{"formula": "monoclinic copper niobium oxide CuNbO3", "sg": "P2_1/c", "case": "N(O) defect, at (0.05, 0.06, 0.81), Wyckoff 4e, for the growth condition that minimizes the defect's E_f", "xc": "r2SCAN with HSE06 band edges", "formation energy with Fermi level at valence band top (charge +1) [eV]": 2.06, "formation energy with Fermi level at valence band top (charge 0) [eV]": 2.86, "formation energy with Fermi level at valence band top (charge -1) [eV]": 3.98}
{"formula": "orthorhombic N6 O1 P4", "sg": "Pnnm", "case": "V(O) defect", "xc": "r2SCAN with HSE06 band edges", "remark": "further charges may be stable", "transition level above valence band (+2/0) [eV]": 1.26, "transition level below conduction band (+2/0) [eV]": 4.76, "transition level above valence band (0/-1) [eV]": 4.09, "transition level below conduction band (0/-1) [eV]": 1.93, "transition level above valence band (-1/-2) [eV]": 4.45, "transition level below conduction band (-1/-2) [eV]": 1.57}
{"formula": "tetragonal cesium silver oxide CsAgO", "sg": "I4/mmm", "case": "Cs(i) defect", "xc": "HSE06", "transition level above valence band (+1/0) [eV]": 2.62, "transition level below conduction band (+1/0) [eV]": 0.12}
{"formula": "monoclinic calcium rhodium boride Ca2RhB", "sg": "C2/m", "xc": "r2SCAN+rVV10", "formation energy [eV/atom]": -0.34}
{"formula": "tetragonal Ga1 N4 P1 Zn2", "sg": "I-4", "case": "(001) face, top layer a half layer of N, then ZnGa, from the bulk band edges", "xc": "HSE06", "electron affinity [eV]": 2.17}
{"formula": "Pb2B2O5", "sg": "P1", "case": "interstitial H, in the growth that favours it most", "xc": "r2SCAN with HSE06 band edges", "formation energy with Fermi level in mid gap [eV]": 0.33}
{"formula": "monoclinic nickel chromium selenide NiCr2Se4", "sg": "C2/m", "case": "(20-1) face, top layer Se, then Cr, from the bulk band edges", "xc": "r2SCAN", "electron affinity [eV]": 5.09}
{"formula": "stannite Cu2ZnGeS4", "sg": "I-42m", "case": "Mg on Cu's site, in the growth that favours it most", "xc": "r2SCAN with HSE06 band edges", "remark": "further charges may be stable", "formation energy with Fermi level in mid gap [eV]": 0.88}